DFT results

The reaction O-Al(NMe2)2* + H2O → O-Al(NMe2)(OH)* + HNMe2 (co-reactant's ligand exchange; following O-H* + Al(NMe2)3 → O-Al(NMe2)2* + HNMe2; the grafted Al is bonded to one O and one OH of the surface) on hydroxylated α-Al₂O₃(0001) surface bearing 15.3 bridging OH per nm² (cell area 1.37 nm²) was studied in transition-state theory on r²SCAN+rVV10 (remark: this method missed its lab check on barriers), where its decimal log of the rate constant in s⁻¹ for passing the barrier from an intermediate at 100 °C equals 7.8, its decimal log of the rate constant in s⁻¹ for passing the barrier from an intermediate at 200 °C equals 8.7, its decimal log of the rate constant in s⁻¹ for passing the barrier from an intermediate at 300 °C equals 9.3 and its decimal log of the rate constant in s⁻¹ for passing the barrier from an intermediate at 400 °C equals 9.8.

The ligand transfer F* + Sn(CH3)4 → CH3* + SnF(CH3)3, which hands CH3 to a top Hf atom (originally bonded to 6 F) on HfF₄ (100) surface (1.52 nm² supercell) was studied in transition-state theory on ωB97M-V//r²SCAN+rVV10 (remark: r2SCAN+rVV10 missed its lab check on barriers; the products lie above the transition state), where its log10 of the unimolecular rate constant in s⁻¹ at 150 °C, adsorbed state to transition state equals 5.1, its log10 of the unimolecular rate constant in s⁻¹ at 250 °C, adsorbed state to transition state equals 6.3 and its log10 of the unimolecular rate constant in s⁻¹ at 350 °C, adsorbed state to transition state equals 7.2.

Within transition-state theory on rev-vdW-DF2//r²SCAN+rVV10, the reaction O-H* + SnMe4 → O-SnMe3* + CH4 (first ligand exchange) on hydroxylated rutile SnO₂(110) with 4.7 on-top OH and 4.7 bridging OH per square nanometre (1.29 nm² supercell) (remark: r2SCAN+rVV10 missed its lab check on barriers; sensitive to the slab's thickness) is found to have a log10 of the rate coefficient in s⁻¹ for crossing the barrier out of the adsorbed state at 100 °C of -1.9, a log10 of the rate coefficient in s⁻¹ for crossing the barrier out of the adsorbed state at 200 °C of 1.1, a log10 of the rate coefficient in s⁻¹ for crossing the barrier out of the adsorbed state at 300 °C of 3.1 and a log10 of the rate coefficient in s⁻¹ for crossing the barrier out of the adsorbed state at 400 °C of 4.5.

The etch step (*O)Si(OH)3 + H2O(g) + H2O(g) → *OH + H2O(g) + Si(OH)4(g) (H2O breaking the last Si-O back bond, with a second H2O as the proton's relay; once the site has reacted with 2 H2O) on amorphous SiO2 with 4.1 OH per nm² (at the Si that starts bonded to O at 1.62, O at 1.63, O at 1.63 and O at 1.63 Å, whose 1.63 Å bond breaks, 1.45 nm² cell) was studied in transition-state theory on r²SCAN+rVV10 (remark: this method missed its lab check on barriers; one patch of a glass that a learned potential made; one site of one small amorphous model; the products lie above the transition state; the saddle may be that of another motion; the surface is metastable, as it has a lower form), where its common logarithm of the rate coefficient in s⁻¹ for crossing the barrier from the adsorbed state at 25 °C equals -16.6, its common logarithm of the rate coefficient in s⁻¹ for crossing the barrier from the adsorbed state at 250 °C equals -4.6 and its common logarithm of the rate coefficient in s⁻¹ for crossing the barrier from the adsorbed state at 600 °C equals 1.7.

The reaction O-TaCl4* + H2O → O-TaCl3(OH)* + HCl (co-reactant's ligand exchange; following O-H* + TaCl5 → O-TaCl4* + HCl; the grafted Ta is bonded to one O of the surface; one surface proton has also moved) on OH-covered a-Ta₂O₅ with 4.7 OH sites per nm² (cell area 1.27 nm²) was studied in transition-state theory on r²SCAN+rVV10 (remark: this method missed its lab check on barriers; one patch of a glass that a learned potential made; the barrier may be largely the molecule's release from another site; the products lie above the transition state; the reference surface relaxed to a lower form), where its common logarithm of the rate coefficient in s⁻¹ for reaction from the adsorbed state at T = 400 °C equals 5.3.

The reaction BCl* → B* + Cl* (decomposition of an adsorbed fragment; the group's Cl moves to a surface Ge atom that is bonded to its site) bridging neighbouring atoms of two dimers in one row (Ge and Ge) on (001)-(2×1) surface of Ge, clean away from the reaction site (2.56 nm² supercell) was studied in transition-state theory on HSE06-D3(BJ)//r²SCAN+rVV10 (remark: r2SCAN+rVV10 missed its lab check on barriers; the reference surface relaxed to a lower form; the surface rearranged as it relaxed), where its log10 of the rate coefficient for crossing the barrier, in s⁻¹, at 300 °C equals -1.2, its log10 of the rate coefficient for crossing the barrier, in s⁻¹, at 400 °C equals 0.9 and its log10 of the rate coefficient for crossing the barrier, in s⁻¹, at 500 °C equals 2.4.

Within transition-state theory on r²SCAN+rVV10, the etch step (*N)2(*NH)SiBr + HF(g) → (*N)2(*NH)SiF + HBr(g) (HF replacing Br) on β-Si₃N₄(0001) with NH₂ and NH coverages of 6.0 and 6.0 nm⁻² (cell area 1.50 nm²) (remark: this method missed its lab check on barriers) is found to have a common logarithm of the rate coefficient in s⁻¹ for crossing the barrier from the adsorbed state at 25 °C of -13.1, a common logarithm of the rate coefficient in s⁻¹ for crossing the barrier from the adsorbed state at 250 °C of -1.6 and a common logarithm of the rate coefficient in s⁻¹ for crossing the barrier from the adsorbed state at 600 °C of 4.5.

Within transition-state theory on HSE06-D3(BJ)//r²SCAN+rVV10, the reaction AsHC(CH3)3* → AsH2* + CH2C(CH3)2(g) (β-hydride elimination; the group's β H atom goes to the As atom that bore the alkyl) at the two atoms of one dimer (Si-AsHC(CH3)3 and Si-H) on otherwise H-covered Si(001)-2×1 (2.36 nm² cell) (remark: not checked against measurements; a lower path may exist; a spin crossing wasn't calculated; a structure isn't fully relaxed; the saddle may be that of another motion) is found to have a log10 of the rate coefficient for crossing the barrier, in s⁻¹, at 400 °C of 2.0, a log10 of the rate coefficient for crossing the barrier, in s⁻¹, at 600 °C of 5.8, a log10 of the rate coefficient for crossing the barrier, in s⁻¹, at 800 °C of 8.1 and a log10 of the rate coefficient for crossing the barrier, in s⁻¹, at 1000 °C of 9.7.

Within transition-state theory on rev-vdW-DF2//r²SCAN+rVV10, the reaction O-TiF3* + H2O → O-TiF2(OH)* + HF (co-reactant's ligand exchange; following O-H* + TiF4 → O-TiF3* + HF; the grafted Ti is bonded to one O and one OH of the surface) on anatase TiO₂(001) ALD starting surface with 4.7 terminal hydroxyls (OH) per nm² (1.28 nm² supercell) (remark: r2SCAN+rVV10 missed its lab check on barriers; the products lie above the transition state) is found to have a log10 of the rate coefficient in s⁻¹ for crossing the barrier out of the adsorbed state at 300 °C of 6.2 and a log10 of the rate coefficient in s⁻¹ for crossing the barrier out of the adsorbed state at 400 °C of 7.1.

The reaction SiH2Cl* → SiH2* + Cl* (decomposition of an adsorbed fragment; the group's Cl moves to a surface Ge atom that is three or more bonds from its site, and its Si atom bonds to a surface Ge atom that is two bonds from its site) at the two atoms of one dimer (Ge-SiH2Cl and Ge-Cl) on Ge monolayer on Si(001)-(2×1), bare except at the reaction site (2.36 nm² supercell) was studied in transition-state theory on rev-vdW-DF2//r²SCAN+rVV10 (remark: r2SCAN+rVV10 missed its lab check on barriers; the reference surface relaxed to a lower form), where its log10 of the rate coefficient for crossing the barrier, in s⁻¹, at 400 °C equals 6.6, its log10 of the rate coefficient for crossing the barrier, in s⁻¹, at 600 °C equals 7.8, its log10 of the rate coefficient for crossing the barrier, in s⁻¹, at 800 °C equals 8.5 and its log10 of the rate coefficient for crossing the barrier, in s⁻¹, at 1000 °C equals 9.0.

The reaction NH2* → NH* + H* (ligand's decomposition on a metal; following NH3 → NH2* + H) on bare Ir(111) (1.02 nm² cell) was studied in transition-state theory on rev-vdW-DF2//r²SCAN+rVV10 (remark: not checked against measurements), where its log10 of the rate coefficient for crossing the barrier, in s⁻¹, at 100 °C equals 0.6, its log10 of the rate coefficient for crossing the barrier, in s⁻¹, at 200 °C equals 3.3, its log10 of the rate coefficient for crossing the barrier, in s⁻¹, at 300 °C equals 5.0 and its log10 of the rate coefficient for crossing the barrier, in s⁻¹, at 400 °C equals 6.3.

The reaction AsH2C(CH3)3(g) + CH3* → AsHC(CH3)3* + CH4(g) (exchange with a surface group; the molecule's H atom bonds to the surface group's C atom, and the rest of the molecule stays on the surface) at a surface Al atom on otherwise clean (110)-oriented AlAs surface (adjacent As-H group, surface supercell of 1.36 nm²) was studied in transition-state theory on r²SCAN+rVV10 (remark: not checked against measurements), where its log10 of the rate coefficient in s⁻¹ for crossing the barrier out of the adsorbed state at 400 °C equals 4.5, its log10 of the rate coefficient in s⁻¹ for crossing the barrier out of the adsorbed state at 550 °C equals 6.0 and its log10 of the rate coefficient in s⁻¹ for crossing the barrier out of the adsorbed state at 700 °C equals 7.0.

The reaction MoCl4* → MoCl3* + Cl* (further dissociation; following MoCl5 → MoCl4* + Cl*; the grafted Mo is bonded to four Ta of the surface) on bare Ta(110) surface (1.23 nm² supercell) was studied in transition-state theory on r²SCAN+rVV10 (remark: not checked against measurements; a lower path may exist; the starting surface has a lower form), where its log10 of the rate coefficient for crossing the barrier, in s⁻¹, at 100 °C equals 11.3, its log10 of the rate coefficient for crossing the barrier, in s⁻¹, at 200 °C equals 11.7, its log10 of the rate coefficient for crossing the barrier, in s⁻¹, at 300 °C equals 11.9 and its log10 of the rate coefficient for crossing the barrier, in s⁻¹, at 400 °C equals 12.0.

The reaction PH3(g) → PH2* + H* (dissociative adsorption; PH2 goes to the In atom and H to the As atom) at two bonded surface atoms (bare In and bare As) on unpassivated clean GaAs(110) surface (1.35 nm² supercell) was studied in transition-state theory on HSE06-D3(BJ)//r²SCAN+rVV10 (remark: r2SCAN+rVV10 missed its lab check on barriers; the adsorbed state is at another site), where its log10 of the rate coefficient in s⁻¹ for crossing the barrier out of the adsorbed state at 400 °C equals 1.3, its log10 of the rate coefficient in s⁻¹ for crossing the barrier out of the adsorbed state at 550 °C equals 3.3 and its log10 of the rate coefficient in s⁻¹ for crossing the barrier out of the adsorbed state at 700 °C equals 4.8.

Within transition-state theory on RPBE//r²SCAN+rVV10, the reaction C (second layer) + Si (top layer) → C (top layer) + Si (second layer) (direct exchange between the top two layers; the two bonded atoms swap places directly, with no adatom or vacancy to help) on clean strained Si(001)-(2×1), ε∥ = +1.5% (2.44 nm² supercell) (remark: not checked against measurements; the reference surface relaxed to a lower form) is found to have a log10 of the rate coefficient for crossing the barrier, in s⁻¹, at 400 °C of 1.2, a log10 of the rate coefficient for crossing the barrier, in s⁻¹, at 600 °C of 3.9, a log10 of the rate coefficient for crossing the barrier, in s⁻¹, at 800 °C of 5.7 and a log10 of the rate coefficient for crossing the barrier, in s⁻¹, at 1000 °C of 6.9.

Within transition-state theory on HSE06-D3(BJ)//r²SCAN+rVV10, the ligand transfer F* + TiCl4 → Cl* + TiFCl3, which hands Cl to a top Hf atom (originally bonded to 5 F and 3 O; already with 2 Cl in place of as many F; already 2.8 Å from its original site) on F-terminated m-HfO₂(1̄11) (18.3 F nm⁻²) (1.31 nm² supercell) (remark: r2SCAN+rVV10 missed its lab check on barriers; a higher saddle may lie on the way; a ligand has nearly transferred in the adsorbed state; a lower path may exist; the barrier may be largely the molecule's release from another site; the starting surface has a lower form; the surface is metastable, as it has a lower form) is found to have a log10 of the unimolecular rate constant in s⁻¹ at 150 °C, adsorbed state to transition state of -6.1, a log10 of the unimolecular rate constant in s⁻¹ at 250 °C, adsorbed state to transition state of -2.6 and a log10 of the unimolecular rate constant in s⁻¹ at 350 °C, adsorbed state to transition state of -0.2.